We ran HSE12s on the BaMgAg (001) surface (space group No. 62) (4.5 Å slab) (remark: doubtful: it includes the strain energy of another functional's geometry) and found that its specific surface energy is 0.46 J/m².